Calculated properties

We ran r2SCAN with HSE06 band edges on K on Ta's site in Ta3N5 (Cmcm) (on the 8f site with 6 N neighbours at a mean 2.09 Å) (remark: a charge may not be stable) and found that its highest stable charge state is 4 e.